Calculated properties

Formula	Case	Method	Remark	ΔE_elec of the adduct intermediate Int3 vs. separated reactants [kJ mol⁻¹]	Electronic energy of the fourth transition state relative to the separated reactants (Si-O breaks and H transfer) [kJ/mol]	Relative electronic energy of the product complex (separated reactants set to zero) [kJ mol⁻¹]
reaction SiF3-OSn(OH)3 + HF (aqueous Si–O cleavage, Sn silicate cluster model)	3 further explicit waters, etchant at 1 mol/L, associative path	ωB97M-V/SMD//B3LYP-D4	this method missed its lab check; includes the metal's uptake of water; the metal may hold too few waters; forms with a further bridge, which can be much lower, were left out	-142.9	-111.1	-127.1